Compound	Space group	System	Theory	Remark	Result
adsorbate-free β-Si₃N₄(0001) surface	-	band of the antisymmetric C-H stretch of CH3 bonded to C (6 modes per cell) at the reacting site after the step Hf(NEtMe)4 → Hf(NEtMe)3* + NEtMe*, cell area 1.5 nm²	rev-vdW-DF2	such values missed their lab check in r2SCAN+rVV10; the product may have lower forms	harmonic wavenumber (intensity-weighted mean) 2995 cm-1
low quartz (SiO₂)	-	Y on the Si site, charge +1, spin 1, about C1 symmetry, nucleus: Si with 4 O at 1.59 to 1.67 Å, 3.94 Å from the atom with the most spin	PBEsol on HSE06 geometries	a lower, rearranged state exists; the isotropic part lacks core polarization	isotropic ²⁹Si hyperfine coupling a 14.3 MHz; axial ²⁹Si hyperfine coupling b (A∥ = a + 2b) -0.48 MHz
reaction N2H4* → 2 NH2* on Ru(0001) precovered with 0.6 cymene per nm²	-	1.59 nm² cell, cymene: p-cymene	harmonic transition-state theory on r2SCAN+rVV10//rev-vdW-DF2	the same calculation in rev-vdW-DF2 missed its lab check on clean surfaces' barriers	log10 of the forward rate constant in s⁻¹ (200 °C) 9.6; log10 of the forward rate constant in s⁻¹ (300 °C) 10.2; log10 of the forward rate constant in s⁻¹ (400 °C) 10.7; log10 of the backward rate constant in s⁻¹ (300 °C, per site at unit coverages) -7.0
a-InZnO (In:Zn = 5:1)	-	O atom (bonded to 4 In; 3.19 Å from the defect) at interstitial H (charge -1; as a hydroxyl; nearest metals In at 2.5 Å, In at 2.6 Å, In at 2.6 Å, In at 2.7 Å and In at 3.0 Å)	LAK on r2SCAN geometries	such values missed their lab check; a learned potential made the glass; it may ionize in a larger cell; metals trap two of the electrons, and in HSE06 such forms are almost never as stable as charge +1; includes a lasting rearrangement of the glass	quadrupole coupling C_Q of ¹⁷O 2.43 MHz
the gas-phase reaction Ru(chd)(CO)3 → Ru(CO)3 + chd	-	chd: 1,3-cyclohexadiene	a collision-limit estimate on ωB97M-V//PBE0-D3(BJ) with Lindemann falloff	not checked against measurements	log10 of an upper bound on the rate constant in s⁻¹ (300 °C, in 100 Pa of N2) -3.9
dissociation of adsorbed AlH₃Cl into adsorbed AlH₃ and Cl on the Al/Ir-terminated IrAl(110) surface	-	-	rev-vdW-DF2	this method puts whole depositions too far uphill; a bond is so stretched that an adsorbate may be little more than its pieces	reaction energy (each species adsorbed separately) 0.42 eV
Al	Fm-3m	free-standing 0.69 nm thick (111) film, 3 atomic layers, with 7.3 H atoms/nm² adsorbed in an ordered layer on the top face	r²SCAN	the adsorbed layer is unstable against desorbing as molecules	density of states at the Fermi level (per atom of the conductor) 0.428 states/(eV atom)
single F-for-O substitution in a low-density model of amorphous InGaZnO₄ at 5.53 g/cm³	-	O site, original bond lengths 1.90 Å (Ga), 2.02 Å (Zn), 2.11 Å (In), 2.12 Å (Zn)	DD-PBE0	a learned potential made the glass; not checked against measurements; one site in one model; the ion has left its site, so it's more like an interstitial near a neutral vacancy; includes a lasting rearrangement of the glass	transition level below conduction band (+1/-1) 0.06 eV
gas-phase abstraction Co(tmeda)Cl2 + SiH3 → Co(tmeda)Cl + SiH3Cl	-	tmeda: tetramethylethylenediamine	PW6B95-D3(BJ)//ωB97X-D3(BJ)	the same calculation in ωB97M-V missed its lab check on activation energies; the saddle lies below the separated products	activation enthalpy at 298 K (from separated reactants, triplet path) -73.4 kJ/mol
bare amorphous HfO2	-	reaction [C2H6N]* + MoO2Cl2 → Cl* + [C2H6N]MoO2Cl at a full inhibitor layer of (dimethylamino)trimethylsilane (bound by SiMe3(NMe2) → SiC3H9* + C2H6N*; 0.8 per nm²), 1.19 nm² cell	optB88-vdW//r2SCAN+rVV10	not checked against measurements; in the adsorbed product the ligand only bridges to the surface; one patch of a glass that a learned potential made	reaction energy (from the separated reactants to the adsorbed products) -0.60 eV
the aqueous equilibrium [Ir(NH3)2(H2O)4]³⁺ + NH3 ⇌ [Ir(NH3)3(H2O)3]³⁺ + H2O	-	-	ωB97M-V/C-PCM//B3LYP-D4 with no outer waters	the same calculation in ωB97M-V/SMD missed its lab check	log10 of the binding constant at 25 °C 15.5
Cl adsorbed on Ir(111)	-	Cl at its most stable site, 1.7 atoms/nm²	rev-vdW-DF2	-	largest displacement of a host atom 0.08 Å; strain energy of the host lattice 0.14 eV